Formula	Symmetry	Case	Method	Remark	Formation energy E_f [eV]
Ga2AlSb3	P3m1	neutral Al interstitial, 24-atom cell, from the pure elements	rSCAN	doubtful: it includes the strain energy of another functional's geometry	1.6
AgAl₆	C2/m	neutral Ag vacancy (V_{Ag}), 28-atom cell, Al-rich	DFT (PBEsol)	-	0.8
TaMoN₂	Pmm2	neutral Mo vacancy (V_{Mo}), 32-atom cell, from the pure elements	DFT (PBE)	-	-0.5
gallium antimonide (GaSb)	I4̄m2	neutral Sb vacancy (V_{Sb}), 32-atom cell, Ga-rich	DFT (r2SCAN)	-	1.2
Ga₃As₂Sb	Cm	neutral Sb antisite on the As site (Sb_{As}), 30-atom cell, from the pure elements	DFT (PBE)	-	0.5
LaYTa₂O₈	P2	neutral Y antisite on the Ta site (Y_{Ta}) (site 1 of 2), 24-atom cell, from the pure elements	DFT (PBE)	doubtful	3.9
GaSe	-	neutral Se vacancy in a sheet, 36-atom cell, Ga-rich	DFT (PBE)	-	1.5
alumina (Al₂O₃)	R3m	neutral Al self-interstitial (Alᵢ), 35-atom cell, Al-rich	AM05	doubtful: it includes the strain energy of another functional's geometry	5.7
La2BiO2	I4/mmm	neutral La vacancy, 25-atom cell, from the pure elements	DFT (r2SCAN)	-	7.5
TaWMoP₃	P3m1	neutral Ta antisite on the Mo site (Ta_{Mo}), 24-atom cell, from the pure elements	DFT (PBEsol)	-	-0.5
cubic double perovskite strontium aluminum tantalate	-	neutral Al antisite on the Ta site (Al_{Ta}), 40-atom cell, from the pure elements	LAK	doubtful: it includes the strain energy of another functional's geometry	5.6
Sn₄C₃Ge	R3m	neutral C self-interstitial (Cᵢ), 32-atom cell, from the pure elements	PW91	doubtful: it includes the strain energy of another functional's geometry	2.0